DFT results

crystal & space group & case & method & PBEsol decomposition energy ΔE_decomp (compound minus competing-phase mixture) [meV/atom] \\
\hline
BiPd2Dy5 & I4/mcm, no. 140 & compare: mixture & PBEsol against the same mixture & 1 \\
GaZn2LiO4 & Pc, no. 7 & compare: mixture & PBEsol against the same mixture & 1 \\
Pt3P2 & Ibam, no. 72 & compare: mixture & PBEsol against the same mixture & 94 \\
Pd8Ca2As & P4/mmm, no. 123 & compare: mixture & PBEsol against the same mixture & 39 \\
Th4LiSb2Te3 & R-3m, no. 166 & compare: mixture & PBEsol against the same mixture & 40 \\
Bi4K3Te8 & P-3m1, no. 164 & compare: mixture & PBEsol against the same mixture & 42 \\
CuNdO2 & R-3m, no. 166 & compare: mixture & PBEsol against the same mixture & 51 \\
Sn3NiBa & I4mm, no. 107 & compare: mixture & PBEsol against the same mixture & -39 \\
Al12Pd & Cmmm, no. 65 & compare: mixture & PBEsol against the same mixture & 39 \\